Computed values

In3GaAl2N6 [P1], neutral N interstitial, 24-atom cell; r2SCAN; total magnetic moment per cell: 1 μB; maximum site-projected spin moment: 0.401 μB
germanium disulphide (GeS<sub>2</sub>) [Ibam], In<sub>Ge</sub> defect, under -2.4% of biaxial strain in the (001) plane, 1 in 12; LDA (remark: doubtful: the run may have ended in a false, metastable or unconverged electronic or spin state); total magnetic moment per cell: 0.154 μB; maximum site-projected spin moment: 0.032 μB
ordered MoS<sub>1.75</sub>Se<sub>0.25</sub> [P3m1], As<sub>S</sub> defect (site 3 of 7), 14.3% As; SCAN (remark: doubtful); total magnetic moment per cell: 0.461 μB; maximum site-projected spin moment: 0.261 μB
AlAsInP [P3m1], neutral Al<sub>P</sub> defect (next to 3 Al and 1 In), 36-atom cell; r2SCAN; total magnetic moment per cell: 2 μB; maximum site-projected spin moment: 0.164 μB
MgO<sub>3</sub>Zn<sub>2</sub> [I-4m2], neutral V<sub>Zn</sub> defect, 30-atom cell; PBEsol; total magnetic moment per cell: 2 μB; maximum site-projected spin moment: 0.254 μB
GeN<sub>4</sub>Si<sub>2</sub> [P2<sub>1</sub>/m], Ga<sub>Ge</sub> defect, 1 in 4; RPBE (remark: doubtful: the moment doesn't fit the electron count, so bands are partly filled on this k-mesh); total magnetic moment per cell: 0.706 μB; maximum site-projected spin moment: 0.076 μB
FeSi-type osmium monosilicide [P2<sub>1</sub>3], Co<sub>Os</sub> defect, 6.25% Co; PBE; total magnetic moment per cell: 1.001 μB; maximum site-projected spin moment: 0.765 μB
ordered In<sub>0.5</sub>Al<sub>0.5</sub>Sb [P3m1], neutral Al<sub>Sb</sub> defect (next to 1 Al and 3 In), 36-atom cell; SCAN (remark: doubtful); total magnetic moment per cell: 0.236 μB; maximum site-projected spin moment: 0.014 μB